r2SCAN meta-GGA gives Ru2NiAl (Fm-3m, no. 225) a cell volume per atom of 12.7 Å^3/atom. r2SCAN meta-GGA predicts that Pb2Cd3SnSe6 (P3m1, no. 156) has a strong optical absorption onset E_onset at 10 μm⁻¹ of 1.385 eV, a spectral reflectance at 589 nm of 46.09 %, a n at 589 nm of 4.659, an imaginary refractive index (589 nm) of 1.595, a n at 193 nm of 1.132 and an imaginary refractive index (193 nm) of 1.532. vdW-DF3-opt2 predicts that MgLa2HfO6 (R-3, no. 148) has a cell volume per atom of 13.0 Å^3/atom. HISS predicts that ErZrCo2 (Fm-3m, no. 225) (+3% (110) biaxial strain, out-of-plane dimension fixed) has a magnetic moment per atom of 1.08 μB/atom.